Calculated properties

Calculations on Cs3Co2O5 in C2/m with DFT-r2SCAN yield a largest atomic moment of 2.69 μB, a magnetisation of 0.00 T and a lead of parallel spins over the best other order of -152 meV per magnetic atom. Calculations on ordered Ba0.5Sr0.5S in R-3m with HSEsol yield a net moment of 0.0 μB/atom.